rhombohedral WNi2ZnO6 (R3) was studied in r2SCAN+U, where its per-atom electron population of the occupied Zn(3d) states equals 9.9, its centre of gravity of the occupied Zn 3d states with respect to the top of the valence band equals -4.71 eV, its per-atom electron population of the occupied Ni(3d) states equals 8.2, its centre of gravity of the occupied Ni 3d states with respect to the top of the valence band equals -2.61 eV, its per-atom electron population of the occupied W(5d) states equals 3.0 and its centre of gravity of the occupied W 5d states with respect to the top of the valence band equals -5.04 eV. Within DFT-HSE06, monoclinic Ba6Si2HBr3 (C2/m) is found to have a theoretical Eg of 0.45 eV. Within r2SCAN+U, monoclinic FeMnO4 (P2/c) is found to have an elastic stiffness C46 of 24.3 GPa. Within r2SCAN+U, orthorhombic Fe5Ge3O12 (Fdd2) is found to have an avg. Bader charge (Fe) of 1.69 e, an avg. Bader charge (Ge) of 2.45 e and an avg. Bader charge (O) of -1.32 e.